Computed values

When orthorhombic SrIr2Al3 in #63 is calculated with r2SCAN meta-GGA, the net magnetization is 0.00 Bohr magnetons per atom.

When hexagonal La2Mn3Cu9Sb7 in #174 is calculated with r2SCAN meta-GGA (remark: the magnetic order is undecided), the net magnetization is 0.23 Bohr magnetons per atom.

We ran r2SCAN meta-GGA on orthorhombic Gd3TcO7 in #38 (remark: the magnetic order is undecided) and found that its net magnetization is 0.00 Bohr magnetons per atom.

We ran r²SCAN+U on orthorhombic LiMnVO4 in #63 and found that its net magnetization is 0.00 Bohr magnetons per atom.

When orthorhombic Cu2SnSe2S in #36 is calculated with r2SCAN meta-GGA, the net magnetization is 0.00 Bohr magnetons per atom.

We ran HSE06 hybrid DFT on rhombohedral TlY(BO3)2 in #148 and found that its net magnetization is 0.00 Bohr magnetons per atom.

When NbS3-I in P-1 is calculated with r²SCAN+rVV10, the net magnetization is 0.00 Bohr magnetons per atom.

When Nb2AlC MAX phase in P63/mmc is calculated with r2SCAN meta-GGA, the net magnetization is 0.00 Bohr magnetons per atom.

We ran r2SCAN meta-GGA on tetragonal K3AsO4 in #121 and found that its net magnetization is 0.00 Bohr magnetons per atom.

We ran r²SCAN+rVV10 on chalcopyrite CuInTe2 and found that its net magnetization is 0.00 Bohr magnetons per atom.

When CaCo2Ni3 in Cmmm is calculated with r2SCAN meta-GGA, the net magnetization is 0.84 Bohr magnetons per atom.

When MgHgSi2As4 in I-4 is calculated with r2SCAN meta-GGA, the net magnetization is 0.00 Bohr magnetons per atom.